DFT results

Within r2SCAN meta-GGA, Na2HgGaF8 (Cmmm) is found to have an average Na Bader charge of 0.91 e, an average Hg Bader charge of 1.62 e, an average Ga Bader charge of 2.20 e and an average F Bader charge of -0.70 e. Fe3Ni13 (P-6m2) was studied in r2SCAN meta-GGA, where its average Fe Bader charge equals 0.52 e and its average Ni Bader charge equals -0.12 e.